First-principles data

transition-state theory on HSE06-D3(BJ)//r2SCAN+rVV10 gives tetrakis(tert-butoxo)hafnium adsorbed on a full inhibitor layer of acetylacetone (enol) (bound by Hacac + NH2* → C5H7O2* + NH3; 3.4 per nm²), less one molecule per cell, on non-crystalline Si3N4 with 4.3 surface NH2 and 4.3 surface NH per square nanometer (1.16 nm² surface unit cell, gas-phase pressure of 10 Pa) (remark: not checked against measurements; crowded by its periodic images; one patch of a glass that a learned potential made; the slab has a lower form; with estimated vibrations) a common logarithm of the fraction of sites occupied by the intact molecule at equilibrium at 250 °C, disregarding reactions of -7.2.

transition-state theory on r2SCAN+rVV10 predicts that trimethylaluminium adsorbed on a full inhibitor layer of bis(dimethylamino)dimethylsilane (bound by SiMe2(NMe2)2 → SiC6H17N2* + ½ H2; 1.9 per nm²) on bare Ru(0001) (1.57 nm² cell, gas at 10 Pa) (remark: not checked against measurements; with estimated vibrations) has a common logarithm of the fraction of sites occupied by the intact molecule at equilibrium at 250 °C, disregarding reactions of -2.9.

transition-state theory on optB88-vdW//r2SCAN+rVV10 predicts that MoCl5 adsorbed on a full inhibitor layer of bis(dimethylamino)dimethylsilane (bound by SiMe2(NMe2)2 + H* → SiC4H12N* + C2H7N; 2.1 per nm²), less one molecule per cell, on amorphous SiO2 with 4.1×10¹⁴ OH/cm² (1.45 nm² surface unit cell, gas-phase pressure of 10 Pa) (remark: not checked against measurements; a better pose may have been missed; one patch of a glass that a learned potential made; the reference layer relaxed to a lower form; the slab has a lower form; with estimated vibrations) has a common logarithm of the fraction of sites occupied by the intact molecule at equilibrium at 400 °C, disregarding reactions of -7.4.

transition-state theory on r2SCAN+rVV10 gives tetrakis(dimethylamido)hafnium adsorbed on a full inhibitor layer of pyridine (bound by pyridine → C5H4N* + ½ H2; 4.7 per nm²) on clean W(110) surface (1.48 nm² surface unit cell, gas-phase pressure of 10 Pa) (remark: not checked against measurements; with estimated vibrations) a common logarithm of the fraction of sites occupied by the intact molecule at equilibrium at 250 °C, disregarding reactions of -9.5.

transition-state theory on optB88-vdW//r2SCAN+rVV10 predicts that MoO2Cl2 adsorbed on a full inhibitor layer of 1,2-ethanedithiol (bound by ethanedithiol + OH* → C2H5S2* + H2O; 2.7 per nm²), less one molecule per cell, on amorphous Al2O3 with 7.2×10¹⁴ OH/cm² (1.11 nm² surface unit cell, gas-phase pressure of 10 Pa) (remark: not checked against measurements; one patch of a glass that a learned potential made; the slab has a lower form; with estimated vibrations) has a common logarithm of the fraction of sites occupied by the intact molecule at equilibrium at 400 °C, disregarding reactions of -3.3.

transition-state theory on optB88-vdW//r2SCAN+rVV10 predicts that (1-ethyl-1,4-cyclohexadiene)(ethylbenzene)ruthenium adsorbed on a full inhibitor layer of trimethoxy(propyl)silane (bound by Si(nPr)(OMe)3 → SiC5H13O2* + CH3O*; 1.7 per nm²) on bare TiN(100) (1.78 nm² cell, gas at 10 Pa) (remark: not checked against measurements; its electronic state is in doubt; with estimated vibrations) has a common logarithm of the fraction of sites occupied by the intact molecule at equilibrium at 250 °C, disregarding reactions of -7.5.